First-principles data

An O atom (bonded to 2 Ga and 1 Zn at 1.78 to 1.94 Å) in non-crystalline In–Ga–Zn oxide with [In]:[Ga]:[Zn] = 1:2:1 (defect-free, quenched sample 5) was studied in HSE06 on r²SCAN geometries (remark: such values missed their lab check; a learned potential made the glass), where its ¹⁷O NMR quadrupolar coupling parameter C_Q equals 4.86 MHz.
An O atom (neighbours Zn at 1.97 Å (which has 4 O), Zn at 1.98 Å (4 O), In at 2.06 Å (4 O), In at 2.35 Å (6 O)) in non-crystalline In-Zn oxide of metal composition In:Zn = 2:1 (defect-free, quenched sample 5, 1 eV broadening, energy scale calibrated to ZnO's measured peak) was studied in r²SCAN with half a core hole (remark: not checked against measurements; a learned potential made the glass), where its maximum cross-section σ_max of the 1st of 3 O K-edge absorption peaks equals 1.08 Mb, its X-ray absorption cross-section σ at the 2nd of 3 O K-edge peaks equals 0.80 Mb and its O K-edge XANES intensity at the top of peak 3 of 3 (as a cross section) equals 0.79 Mb.
Within ωB97M-V/SMD//B3LYP-D4 with no outer waters, the aqueous ligand substitution [MoO2(C2O4)(OH)(H2O)]⁻ + C2H2O4 → [MoO2(C2H2O4)(C2O4)(OH)]⁻ + H2O (ligand, in any protonation state: oxalate) (remark: not checked against measurements, and ωB97M-V/SMD's mean absolute error on binding constants is 9.3 log units) is found to have a log K value for the reaction at 25 °C of -2.0 and a standard-state reaction Gibbs free energy (25 °C) of 11.7 kJ mol⁻¹.
Within r²SCAN+rVV10//rev-vdW-DF2, atomic H adsorbed on Al/Co-terminated CoAl(110) precovered with 4.4 O per nm² (0.91 nm² cell) (remark: the same calculation in rev-vdW-DF2 missed its lab check on clean surfaces; the energy of spin polarization is rev-vdW-DF2's; the layer rearranges into a lower form than its reference; the slab's lower magnetic state isn't used) is found to have an E_form (ref. H2(g)) of -0.91 eV and an E_ads − E_ads(clean surface), positive if weaker of -0.05 eV.
Within HSE06 + a hydrogenic model with r²SCAN's band mass, Sc_Cd in cadmoselite (cadmium selenide) (remark: spin-orbit coupling matters here, and is left out; less sure for a partly filled d or f shell; this method missed its lab check) is found to have a (+/0) CTL above the VBM of 1.57 eV and a donor ionization energy (+/0) of 0.02 eV.
Within HSE06 on r²SCAN geometries, an In atom (neighbours O at 2.07, 2.10, 2.17, 2.17 and 2.41 Å; nearest metal Zn at 3.06 Å; 2.32 Å from the defect) at an O vacancy (charge +2; the missing O was bonded to 2 In and 1 Ga; nearest metals Ga at 2.1 Å, In at 2.3 Å, In at 3.2 Å, In at 3.2 Å and Zn at 4.0 Å) in amorphous InGaZnO4 of low density (4.75 g/cm³) (remark: such values missed their lab check, which had only other elements; a learned potential made the glass; includes a lasting rearrangement of the glass) is found to have a C_Q(¹¹⁵In) of 272 MHz and an EFG asymmetry parameter η of 0.44.
the arsenic-doped silicon cluster model SiF3–AsH2 undergoing Si–As bond cleavage by HF2⁻ (aq) (3 further explicit waters, etchant at 1 mol/L, associative path) was studied in r²SCAN-D4/SMD//B3LYP-D4 (remark: this method missed its lab check; no saddle was found, so a constrained structure stands in for it), where its G_rel of the 1st TS (forming Si–F bond, 25 °C, zero at separated reactants) equals 29.5 kJ mol⁻¹.
a BaTiO3-based perovskite alloy with 1 Y on the Ba sublattice and 1 Al on the Ti sublattice per 8 formula units (one quasi-random cell, stress-free) was studied in LDA (remark: not checked against measurements), where its total energy minus the combined energy of 0.875 BaTiO3 and 0.125 YAlO3, each in the perovskite structure equals 180.3 meV per formula unit.
Within rev-vdW-DF2, an ordered monolayer of the phosphonic acid C11H25O3P (R-PO(OH)2 → RPO3H* + ½ H2, R = undecyl) on pristine (110) face of RuAl (3.99 molecules per nm², 1 per cell) (remark: this kind of calculation missed its lab check; r2SCAN+rVV10's magnetism here may be an artefact; such tilts were far too large) is found to have a chain tilt with respect to the substrate normal of 48 deg.
the reaction Hf(N(CH3)2)4(NH3)* → Hf(N(CH3)2)3(NH3)* + N(CH3)2* on Hf/N-terminated HfN(100) was studied in rev-vdW-DF2, where its length of the breaking Hf-N bond in the transition state equals 3.75 Å, its magnitude of the imaginary frequency at the transition state in the rigid-slab approximation equals 152 cm⁻¹, its Q_ads^TS (Bader, net) equals -0.81 e and its ZPE difference between transition state and initial state equals -0.10 eV.
Within r²SCAN, an O atom (bonded to 1 In and 2 Zn; 3.64 Å from the defect) at interstitial H (charge -1; as a hydroxyl; nearest metals Zn at 2.4 Å, In at 2.6 Å, Ga at 2.6 Å, In at 2.7 Å and In at 2.9 Å) in non-crystalline In–Ga–Zn oxide with [In]:[Ga]:[Zn] = 3:1:1 (remark: not checked against measurements; a learned potential made the glass; metals trap two of the electrons, and in HSE06 such forms are almost never as stable as charge +1; includes a lasting rearrangement of the glass; without the cell's charged background, about 0.2 eV higher per unit of positive charge; with the core hole its sign may differ) is found to have an initial-state contribution to the O 1s binding energy shift from the average over O atoms in the defect-free film of -0.18 eV and an initial-state ΔBE(O 1s) vs. the same atom without the defect of 0.14 eV.
Within DD-PBE0, H_i in a-In-Si-Zn-O (In:Si:Zn = 3:1:2) (mean over sites) (remark: a learned potential made the glass; not checked against measurements; in r2SCAN it would probably ionise first at some sites; a larger cell would probably lower r2SCAN's barrier at some sites) is found to have a smallest single-jump barrier for metal-bonded H to form a hydroxyl group, charge state -1 of 1.08 eV.
the reduction of neutral [VOF3(HF)(H2O)] to the monoanion [VF4(OH)(H2O)]⁻ in water was studied in PBE0-D3(BJ)/SMD//B3LYP-D4 with no outer waters and a literature proton hydration energy (remark: the same calculation in ωB97M-V/SMD missed its lab check; the method's mean absolute error on like measurements is 0.38 V), where its E⁰ vs. standard hydrogen electrode equals 1.15 V.
an unsupported 8-cation-layer slab model of the (10-10) surface of α-Al2O3 (corundum, R-3c) (indexed on a 4.8 × 4.8 × 13.0 Å cell, 2×1 cell, bare, doped with 1 Y for Al per 123 Å² cell, dopants in the second cation layer) was studied in r²SCAN+rVV10 (remark: not checked against measurements), where its mean bond-vector displacement upon doping in cation plane 7 from the face nearest the dopants equals 0.01 Å and its mean bond-vector displacement upon doping in cation plane 8 from the face nearest the dopants equals 0.01 Å.
Within PBEsol + non-self-consistent spin-orbit coupling on rescaled r²SCAN geometries, an unsupported (112) film with a thickness of 1.13 nm, made of niobium arsenide (space group I4_1md) (10 atomic layers, unlike faces with the top one Nb-terminated, with 3.2 O atoms/nm² adsorbed in an ordered layer on the top face, 300 K, current along [11-1]) (remark: not checked against measurements; functionals differ widely on its moments) is found to have a width-normalized ballistic conductance at ΔE_F = -0.2 eV of 1.22 G₀/nm, a width-normalized ballistic conductance at ΔE_F = -0.1 eV of 2.25 G₀/nm, a width-normalized ballistic conductance at ΔE_F = +0.1 eV of 2.10 G₀/nm and a width-normalized ballistic conductance at ΔE_F = +0.2 eV of 2.69 G₀/nm.
the elementary step CH3CH2I* → CH2CH2I* + H* on (CH3)3CN-covered Mo(110) with 2.9 preadsorbed (CH3)3CN per nm² (1.75 nm² cell) was studied in rev-vdW-DF2 (remark: this method missed its lab check on clean surfaces' barriers; the barrier may be too high, as the path starts above the reactants' lowest state; the path may rise further; only an estimate, as no saddle converged; further bonds break past the saddle), where its activation energy from the adsorbed reactant equals 0.76 eV.